DFT results

An In atom (bonded to 6 O; 2.85 Å from the defect) at an O vacancy holding two H (charge 0; as two H on metals; the missing O was bonded to 2 In, 1 Ga and 1 Zn; nearest metals Ga at 1.7 Å, Zn at 2.1 Å, In at 2.5 Å, In at 2.8 Å and Ga at 2.9 Å) in low-density amorphous structure of InGaZnO4 at 5.53 grams per cubic centimetre was studied in HSE06 on r²SCAN geometries (remark: such values missed their lab check, which had only other elements; a learned potential made the glass), where its ¹¹⁵In NQCC (C_Q) equals 159 MHz.

Mo(CO)6 adsorbed on a full inhibitor layer of (dimethylamino)trimethylsilane (bound by SiMe3(NMe2) + H* → SiC3H9* + C2H7N; 2.8 per nm²) on amorphous SiO2 with 4.1 OH per nm² (1.45 nm² cell) was studied in transition-state theory on HSE06-D3(BJ)//r²SCAN+rVV10 (remark: not checked against measurements; one patch of a glass that a learned potential made; the slab has a lower form; with estimated vibrations), where its Arrhenius activation energy for molecular desorption (250 °C) equals 0.51 eV, its log10 of the molecular desorption rate constant in s⁻¹ at 150 °C equals 10.4, its log10 of the molecular desorption rate constant in s⁻¹ at 250 °C equals 11.5 and its log10 of the molecular desorption rate constant in s⁻¹ at 350 °C equals 12.3.

Within PBEsol ΔSCF on r²SCAN+rVV10 geometries, a C atom (in C12H27HfO3; bonded to 3 H and C; one of 9 alike) of the adsorbed product of the step O-H* + Hf(OtBu)4 → O-Hf(OtBu)3* + tBuOH on (-111)-oriented monoclinic HfO2 after surface hydroxylation (2.3 × 10¹⁴ terminal and 2.3 × 10¹⁴ bridging OH groups/cm²) (θ = 0.76 nm⁻²) (remark: not checked against measurements; the product may have lower forms) is found to have a core-level C 1s binding-energy shift (relative to C bonded to 3 H and C in gaseous Hf(OtBu)4) of 0.13 eV.

surface-bound SiF2N(CH3)2 on IrSi (011) in the b < a < c axis setting, Si-terminated was studied in rev-vdW-DF2 (remark: this method missed its lab check), where its E_form relative to CH4, NH3, SiH4, HF and H2 gases equals -3.55 eV.

The reaction Hf(NMe2)4 → Hf(NMe2)3* + NMe2* (Hf(NMe2)4 = tetrakis(dimethylamido)hafnium) at a full inhibitor layer of isopropanol (bound by iPrOH → C3H7O* + ½ H2; 3.8 per nm²), less one molecule per cell, on bare Ru(0001) (1.57 nm² cell) was studied in r²SCAN+rVV10 (remark: not checked against measurements; the inhibitors move aside, over an unknown barrier), where its energy change of reaction from isolated reactants to adsorbed products equals -0.18 eV.

Within r²SCAN ΔSCF on r²SCAN+rVV10 geometries, a C atom (in C9H17HfN2; bonded to 3 H and N; one of 4 alike) of the adsorbed product of the step HfCp(NMe2)3 → Hf(C5H5)(NMe2)2* + NMe2* on adsorbate-free Si(100) with buckled Si-Si dimers in a p(2×2) arrangement (θ = 0.85 nm⁻²) (remark: not checked against measurements; the product may have lower forms) is found to have a C 1s CLS (reference: C bonded to 3 H and 1 N in CpHf(NMe2)3 gas) of -0.01 eV, a C 1s BE shift (initial-state only, vs. C bound to 3 H and N in CpHf(NMe2)3 gas) of 1.79 eV and a relaxation contribution to the C 1s XPS chemical shift relative to carbon bonded to 3 H and one N in gas-phase tris(dimethylamido)cyclopentadienylhafnium of -1.80 eV.

Within PBEsol (partly with r²SCAN force constants) + T-matrix and Boltzmann transport, Be on Al's site in wurtzite AlN (P63mc) (charge -1, no free-carrier scattering, 1e20 defects/cm³) (remark: the same calculation in r2SCAN missed its lab check on dopants that give free carriers) is found to have a mean rate of pure mass-difference scattering of phonons by defects at 2 THz of 0.056 ns⁻¹, a mean rate of pure mass-difference scattering of phonons by defects at 3 THz of 0.27 ns⁻¹, a mean rate of pure mass-difference scattering of phonons by defects at 4 THz of 0.83 ns⁻¹, a mean rate of pure mass-difference scattering of phonons by defects at 6 THz of 4.3 ns⁻¹, a mean rate of pure mass-difference scattering of phonons by defects at 8 THz of 23 ns⁻¹ and a mean rate of pure mass-difference scattering of phonons by defects at 12 THz of 81 ns⁻¹.